DD-RSH-CAM gives the Re_Al defect in wurtzite AlN (P6_3mc, no. 186) a distance from the Re atom to its nearest neighbour, N (charge -2) of 2.07 Å, a displacement of the Re atom from the lattice site (charge -2) of 0.37 Å, a distance from the Re atom to its nearest neighbour, N (charge -3) of 2.06 Å and a displacement of the Re atom from the lattice site (charge -3) of 0.45 Å.